First-principles data

According to r²SCAN, AlPtIrMn in I-4m2, tetragonal has an electrons per atom (filled shells, Al 3p) of 2.4 and a band centre from the Fermi level (filled shells, Al 3p) of -4.63 eV. At the r²SCAN level, MoCr2Pd9 in P4/mmm shows an electrons per atom (filled shells, Mo 4d) of 5.0, a band centre from the Fermi level (filled shells, Mo 4d) of -3.06 eV, an electrons per atom (filled shells, Cr 3d) of 4.8, a band centre from the Fermi level (filled shells, Cr 3d) of -1.78 eV, an electrons per atom (filled shells, Pd 4d) of 9.3 and a band centre from the Fermi level (filled shells, Pd 4d) of -3.01 eV. At the r²SCAN level, KCdCO3F in P-6c2, hexagonal shows an electrons per atom (filled shells, K 3p) of 6.0, a band centre from the valence band top (filled shells, K 3p) of -11.38 eV, an electrons per atom (filled shells, Cd 4d) of 10, a band centre from the valence band top (filled shells, Cd 4d) of -6.10 eV, an electrons per atom (filled shells, C 2p) of 1.4 and a band centre from the valence band top (filled shells, C 2p) of -5.62 eV. At the r²SCAN level, RaMg2(AsO4)2 in R-3 shows an electrons per atom (filled shells, As 4s) of 0.5, a band centre from the valence band top (filled shells, As 4s) of -8.01 eV, an electrons per atom (filled shells, As 4p) of 1.2, a band centre from the valence band top (filled shells, As 4p) of -4.38 eV, an electrons per atom (filled shells, O 2p) of 5.1 and a band centre from the valence band top (filled shells, O 2p) of -2.04 eV. According to r²SCAN+rVV10, YbCmTe3 in Cmcm, orthorhombic has an electrons per atom (filled shells, Te 5s) of 1.6, a band centre from the Fermi level (filled shells, Te 5s) of -10.42 eV, an electrons per atom (filled shells, Te 5p) of 4.4 and a band centre from the Fermi level (filled shells, Te 5p) of -1.97 eV. According to r²SCAN, Cu2TiSc3 in P4mm, tetragonal has an electrons per atom (filled shells, Sc 3d) of 1.9, a band centre from the Fermi level (filled shells, Sc 3d) of -1.38 eV, an electrons per atom (filled shells, Ti 3d) of 2.9, a band centre from the Fermi level (filled shells, Ti 3d) of -1.40 eV, an electrons per atom (filled shells, Cu 3d) of 9.7 and a band centre from the Fermi level (filled shells, Cu 3d) of -3.43 eV. According to r²SCAN+U, PuLiRb2Br6 in P21/c, monoclinic has an electrons per atom (filled shells, Rb 4p) of 6.0, a band centre from the valence band top (filled shells, Rb 4p) of -9.95 eV, an electrons per atom (filled shells, Pu 6d) of 1.9, an electrons per atom (filled shells, Pu 5f) of 5.3, a band centre from the valence band top (filled shells, Pu 5f) of -0.55 eV and an electrons per atom (filled shells, Br 4p) of 5.5. According to r²SCAN+rVV10, ZnY5Te4 in I4/m, tetragonal has an electrons per atom (filled shells, Te 5p) of 4.5 and a band centre from the Fermi level (filled shells, Te 5p) of -4.23 eV. At the r²SCAN level, BaFe2OS2 in Pmmn shows an electrons per atom (filled shells, S 3p) of 5.0 and a band centre from the valence band top (filled shells, S 3p) of -4.13 eV. At the r²SCAN+rVV10 level, SnMgGeBr6 in P42nm, tetragonal shows an electrons per atom (filled shells, Sn 5s) of 2.0, a band centre from the valence band top (filled shells, Sn 5s) of -5.11 eV, an electrons per atom (filled shells, Sn 5p) of 1.4, an electrons per atom (filled shells, Ge 4s) of 2.0, a band centre from the valence band top (filled shells, Ge 4s) of -6.61 eV and an electrons per atom (filled shells, Ge 4p) of 1.6. According to r²SCAN, Ir4NiY5 in P4/mmm, tetragonal has an electrons per atom (filled shells, Y 4d) of 2.1, a band centre from the Fermi level (filled shells, Y 4d) of -2.75 eV, an electrons per atom (filled shells, Ni 3d) of 8.9, a band centre from the Fermi level (filled shells, Ni 3d) of -1.71 eV, an electrons per atom (filled shells, Ir 5d) of 8.1 and a band centre from the Fermi level (filled shells, Ir 5d) of -2.59 eV. At the r²SCAN+rVV10 level, RuAg2BaBr8 in P-1, triclinic shows an electrons per atom (filled shells, Br 4p) of 5.4 and a band centre from the valence band top (filled shells, Br 4p) of -2.47 eV. At the r²SCAN level, AlNi2ScY in Imm2, orthorhombic shows an electrons per atom (filled shells, Al 3p) of 2.6 and a band centre from the Fermi level (filled shells, Al 3p) of -2.60 eV. According to r²SCAN, Ga2Ir2CoMnV2 in P-4m2, tetragonal has an electrons per atom (filled shells, V 3d) of 3.9, a band centre from the Fermi level (filled shells, V 3d) of -2.59 eV, an electrons per atom (filled shells, Mn 3d) of 5.7, a band centre from the Fermi level (filled shells, Mn 3d) of -2.71 eV, an electrons per atom (filled shells, Co 3d) of 7.8 and a band centre from the Fermi level (filled shells, Co 3d) of -2.50 eV. According to r²SCAN+rVV10, NbTiTe4 in P2/m, monoclinic has an electrons per atom (filled shells, Te 5p) of 4.3 and a band centre from the Fermi level (filled shells, Te 5p) of -3.06 eV. According to r²SCAN+rVV10, PbN2I2 in C2/m, monoclinic has an electrons per atom (filled shells, I 5p) of 5.2 and a band centre from the valence band top (filled shells, I 5p) of -1.30 eV.